Q: What does r²SCAN give for La4AuIn12 [Im-3m]?
A: The 450 nm reflectance is 63 %, the 550 nm reflectance is 69 %, the 633 nm reflectance is 71 % and the 650 nm reflectance is 72 %.

Task: estimate the r²SCAN result for Y2ScPd2 [P4/mbm].
Answer: Y 4d orbital occupancy per atom 2.0, band center ε_4d − E_F of occupied Y states -2.22 eV, Sc 3d orbital occupancy per atom 1.7, band center ε_3d − E_F of occupied Sc states -1.54 eV, Pd 4d orbital occupancy per atom 9.3 and band center ε_4d − E_F of occupied Pd states -3.69 eV

Task: estimate the r²SCAN result for Ca5Pt4Au [P4/mmm].
Answer: bulk modulus K 72 GPa

Task: estimate the r²SCAN result for Sr4PtZn3 [Pmm2].
Answer: hyperbolic bandwidth 0.00 eV and average interband ε₂ between 800 and 2500 nm 32

Q: What does r²SCAN give for TiCoGe [P-62m]?
A: The Ti 3d orbital occupancy per atom is 2.9, the band center ε_3d − E_F of occupied Ti states is -2.12 eV, the Co 3d orbital occupancy per atom is 7.9, the band center ε_3d − E_F of occupied Co states is -2.10 eV, the Ge 4s orbital occupancy per atom is 1.4 and the band center ε_4s − E_F of occupied Ge states is -9.66 eV.

Task: estimate the r²SCAN result for MgPd5Au6 [Immm].
Answer: average Bader volume of Mg 5.4 Å³, average Bader volume of Pd 15.8 Å³ and average Bader volume of Au 18.5 Å³

Task: estimate the r²SCAN result for ThSiSe [I4/mmm].
Answer: Re ε_r at 633 nm wavelength 9.0 and imaginary relative permittivity (2nk) at 633 nm 6.8

Q: What does r²SCAN+U shifted to the HSE06 gap give for RbCr2F7 [P2/m]?
A: The refractive index extrapolated to infinite wavelength is 1.48, the optical dielectric constant is 2.19, the refractive index at a wavelength of 589 nm is 1.49, the optical birefringence (λ → ∞) is 0.054, the double refraction for 589 nm light is 0.057 and the Abbe no. is 62.